Simulation summary

crystal; case; method; remark; turning-point distance for a collision energy of 10 eV [Å]; turning-point distance for a collision energy of 30 eV [Å]; turning-point distance for a collision energy of 100 eV [Å]
isolated neutral Ti–Hf atom pair; head-on impact, CM-frame energies, lowest electronic state obtained; scalar-relativistic Hartree-Fock; "not checked against measurements; lacks spin-orbit coupling, which matters here"; 1.630; 1.355; 1.072